Simulation summary

compound	symmetry	case	method	remark	²⁹Si isotropic hyperfine coupling constant [MHz]	anisotropic ²⁹Si hyperfine constant b (A∥ = a + 2b) [MHz]
4H-silicon carbide	-	complex of P substituting for Si and interstitial C (P$_{\mathrm{Si}}$–C$_{\mathrm{i}}$), 4H polytype, charge 0, spin 1/2, on the hexagonal site of Si, about Cs symmetry, nucleus: Si with 5 C at 1.86 to 2.21 Å, 2.21 Å from the atom with the most spin, mean of 2 alike	PBEsol on HSE06 geometries	the isotropic part lacks core polarization	-51.6	-2.65
diamond cubic Si	Fd-3m	Ge on Si's site next to a vacancy of Si, charge -1, spin 3/2, about C3v symmetry, nucleus: Si with 4 Si at 2.36 to 2.37 Å, 2.36 Å from the atom with the most spin, mean of 6 alike	HSE06	the ground state is unsure; the isotropic part lacks core polarization	-3.78	-1.30
zinc-blende SiGe	F-43m	vacancy of Ge next to a vacancy of Si, an ordered alloy, charge -1, spin 1/2, about C1 symmetry, nucleus: Si with 3 Ge at 2.47 to 2.61 Å and 2 Si at 2.78 to 2.82 Å, 4.41 Å from the atom with the most spin	r2SCAN on HSE06 geometries	the ground state is unsure; sensitive to the k-mesh; rough, as it's sensitive to the k-mesh; the isotropic part lacks core polarization	-107	2.55
low quartz (silica)	-	complex of N substituting for O and an interstitial H atom (N$_{\mathrm{O}}$–H$_{\mathrm{i}}$), charge -1, spin 1/2, about C1 symmetry, nucleus: Si with 4 O at 1.59 to 1.62 Å, 3.85 Å from the atom with the most spin	HSE06	this charge is never the stable one; the isotropic part lacks core polarization	-54.4	-2.23
β-silicon nitride	-	interstitial N (N$_{\mathrm{i}}$), charge +2, spin 1/2, about Cs symmetry, nucleus: Si with 4 N at 1.68 to 1.94 Å, 2.48 Å from the atom with the most spin	PBEsol on HSE06 geometries	the isotropic part lacks core polarization	-44.8	-7.83
Si2N2O	Cmc21	P on Si's site next to interstitial H, charge +1, spin 1/2, about C1 symmetry, nucleus: Si with 1 O at 1.62 Å and 3 N at 1.72 to 1.74 Å, 2.82 Å from the atom with the most spin	HSE06	this charge is never the stable one; the isotropic part lacks core polarization	-1.58	-0.55
hafnium silicate (HfSiO$_{4}$)	I4$_{1}$/amd	Hf vacancy (VHf), charge +2, spin 1, about C2 symmetry, nucleus: Si with 4 O at 1.60 to 1.70 Å, 1.7 Å from the atom with the most spin, mean of 2 alike	r2SCAN on HSE06 geometries	the state is in doubt; the isotropic part lacks core polarization	16.5	-0.48